formula	space group	theory	result
Sc2PtCuGa4	Amm2	DFT-r2SCAN	ε_2^inter(3 eV) 15; ε_2^inter(5 eV) 10
SrCaAg	I4mm	DFT-r2SCAN	mean interband ε″ (800–2500 nm) 21
GaAg4Y5	P4/mmm	DFT-r2SCAN	mean Y Bader volume 17.2 Å3; mean Ag Bader volume 30.2 Å3; mean Ga Bader volume 29.3 Å3
BaAg2SiSeS3	P1	r²SCAN shifted to the HSE06 gap	long-wavelength limit of the optical refractive index n_∞ 2.39; high-frequency dielectric constant 5.73; real part of the complex refractive index at 589 nm 2.54; optical anisotropy Δn in the long-wavelength limit 0.126; refractive-index anisotropy at 589 nm 0.140; direct absorption edge (α = 1 μm⁻¹) 3.10 eV
Pt7Ca10Si3	P6_3/mcm	DFT-r2SCAN	ρλ product along the least favorable axis 128 ×10⁻¹⁶ Ω m²
Bi3O4F	P2/c	DFT-r2SCAN	V_zz(F) 1.47 ×10²¹ V/m²; EFG asymmetry (F) 0.08
Bi7Sn2In12	P-6	r²SCAN+rVV10	In 5s projected DOS at the Fermi level (states/eV per In atom) 0.10; In 5p projected DOS at the Fermi level (states/eV per In atom) 0.30; Sn 5s projected DOS at the Fermi level (states/eV per Sn atom) 0.10; Sn 5p projected DOS at the Fermi level (states/eV per Sn atom) 0.30; Bi 6s projected DOS at the Fermi level (states/eV per Bi atom) 0.034; Bi 6p projected DOS at the Fermi level (states/eV per Bi atom) 0.47
ZnPd3Ba2Sb4	P-4m2	r²SCAN+rVV10	Bader partial charge averaged over Ba sites 1.28 e; Bader partial charge averaged over Pd sites -0.64 e; Bader partial charge averaged over Zn sites 0.22 e; Bader partial charge averaged over Sb sites -0.21 e
Au3Ni2La	Imm2	DFT-r2SCAN	heat of formation -0.4 eV per atom
RhFeZnO4	Imma	r²SCAN+U	largest local spin moment inside an integration sphere 4.00 μB; energy of the lowest competing magnetic order relative to the lowest altermagnetic order -22 meV per magnetic atom
Ta3W2Pd	P4/mmm	DFT-r2SCAN	real dielectric function ε_1(633 nm) -3.8; absorptive part ε_2 of the complex permittivity for 633 nm light 34
BaCa2La	R3m	DFT-r2SCAN	volume-specific absorption cross-section σ_abs/V of a small sphere in H₂O (400–700 nm) 35 μm²/μm³; volume-specific absorption cross-section σ_abs/V of a small sphere in H₂O (700–1350 nm) 6.3 μm²/μm³
Y4PtTe3	Cmmm	r²SCAN+rVV10	L* 59; a* value 2; b* -4; colour coordinate C* (CIELAB) 4
Zn6PdHf2	P-3m1	DFT-r2SCAN	ε_2^inter(3 eV) 11; ε_2^inter(5 eV) 8.9
PbCaRb2Cl6	P2_1/c	r²SCAN shifted to the HSE06 gap+SOC	long-wavelength limit of the optical refractive index n_∞ 1.75; high-frequency dielectric constant 3.08; real part of the complex refractive index at 589 nm 1.79; optical anisotropy Δn in the long-wavelength limit 0.008; refractive-index anisotropy at 589 nm 0.009; Abbe number 26
Ti10BSb6	P-31m	DFT-r2SCAN	real dielectric function ε_1(633 nm) 3.6; absorptive part ε_2 of the complex permittivity for 633 nm light 18